DFT results

Calculations on Cu5ZnPt2O8 [Immm] with r2SCAN+U (remark: the magnetic order is undecided) yield a ferromagnetic stabilization energy relative to the lowest competing magnetic order of -21 meV per magnetic atom.

Calculations on rhombohedral MgNiGe2O6 [R3, #146] (temperature: 300) with Boltzmann equation in PET-OMat, on a structure that the potential relaxed and DFT didn't yield a Tr(κ_L)/3 at room temperature (BTE, ML interatomic potential) of 11.61 W/m·K, a lattice contribution to the thermal conductivity at room temperature, maximum over all directions (Boltzmann transport, machine-learnt potential) of 12.21 W/m·K, a lowest principal lattice thermal conductivity (LTC) at room temperature from a phonon BTE calculation with a machine learning potential (MLP) of 10.41 W/m·K, a max/min LTC anisotropy at room temperature (MLIP-BTE) of 1.17, a MLIP-BTE average κ_lat at room temperature with no isotope scattering of 11.84 W/m·K and an average phonon broadening relative to mode frequency at room temperature from the BTE with a machine-learning force field of 1.48 %.

Calculations on the (111) surface of Al2CO [I-42d] with r²SCAN (remark: may be polar) yield a surface energy σ of 2.34 J/m^2.

With phonons alone in r2SCAN, at 300 K, we obtain for tetragonal Li2Pd4As [P4/mmm, #123] an electron mean free path λ at room temperature (r2SCAN) of 6.5 nm.

With r²SCAN, we obtain for monoclinic Co3TiO8 [P21/c, #14] a bulk elastic modulus of 241 GPa.

With r2SCAN+U, we obtain for NbMoO4 [P-421m] an elastic shear modulus of 80 GPa and a modulus of elasticity in tension of 214 GPa.

With PBEsol, we obtain for rhombohedral Cu37Ga9Si6 [R3m, #160] a volume per atom of 12.1 A^3/atom.

Calculations on the (102) surface of InGa3N4 [I-42m] with r²SCAN yield a surface energy σ of 1.82 J/m^2.

Calculations on Nb3ON3 [I-43m] with r²SCAN yield a calculated density of 6.91 g/cm^3, a signed distance to the hull of all other phases (positive above) of 139 meV atom⁻¹, an atomisation energy per atom of 6.69 eV atom⁻¹ and a density of states at the Fermi level of 0.33 per eV per atom.

With HSE06, we obtain for BeIn2S4 [Pnma] a calculated E_g (direct) of 2.09 eV.

With r2SCAN+rVV10, we obtain for TlAgBi2SnSe2S3 [R3m] an elastic shear modulus of 19 GPa and a modulus of elasticity in tension of 50 GPa.

Calculations on the (310) surface plane of tetragonal Bi2Sb [I4/mmm, #139] with r2SCAN+rVV10 yield a surface energy σ of 0.44 J/m^2.